DFT results

A Ga_i⁰ center in GaBBi2 in P3m1 (36-atom cell, μi = μi(pure element)) was studied in GGA-PBE, where its ΔEf equals 1.26 eV. Within MACE-MPA-0 (machine-learned potential), a Si_Sn⁰ center in GeSi3C3Sn in P3m1 (32-atom cell, μi = μi(pure element)) is found to have a ΔEf of -1.87 eV. A H_i⁰ center in ordered Hf0.25Zr0.75O2 in I-42m (24-atom cell, μi = μi(pure element)) was studied in GGA-PBEsol (remark: doubtful: it includes the strain energy of another functional's geometry), where its ΔEf equals 2.27 eV. Within GGA-PBEsol, an Au_Ca⁰ center in Ca2AuAs in Immm ((110) biaxial strain ε = -3% (indexed on the ordered crystal's axes), 32 atoms per cell, elemental reference states) is found to have a ΔEf of 2.14 eV.